Computed values

formula	space group	functional	result
CuPt-ordered InAs0.5Sb0.5	-	PBEsol	density 5.650 g/cm³; mean distance to the nearest neighbour 2.684 Å; lattice constant a 4.456 Å; lattice constant c 21.86 Å; mean distance from the In site to its 4 nearest neighbours 2.732 Å
TaMn4Al8	I4/mmm	PBE	density 5.659 g/cm³; mean distance to the nearest neighbour 2.536 Å; lattice constant a 8.616 Å; lattice constant c 4.875 Å; mean distance from the Ta site to its 20 nearest neighbours 3.110 Å